r²SCAN predicts that the (105) surface of TaMo4 [I4/mmm] has a work function of 4.5 eV.

r²SCAN gives the (120) surface of Ti8ON3 [P2/m] a work function of 3.1 eV.

r2SCAN+rVV10 gives a (001)-oriented PaCF surface [#12] a work function of 2.8 eV.

r2SCAN+rVV10 predicts that the (111) surface of LiBa2In7 [P-4m2] has a work function of 3.5 eV.